DFT results

With ωB97X-D3(BJ), we obtain for the gas-phase ligand exchange Pt(CH2CHCH2)2 + GeH4 → PtH(CH2CHCH2) + GeH3CH2CHCH2 a length of the newly formed Pt–H bond in the first product of 1.61 Å, a Mayer bond index for the Pt-H bond formed in the first product of 0.93, a Hirshfeld charge of Pt in the first product of 0.15 e, a distance between the newly bonded Ge and C atoms in the second product of 1.96 Å, a Ge–C Mayer bond order in the second product (new bond) of 0.98 and a Hirshfeld charge of the germanium atom in the second product of 0.28 e.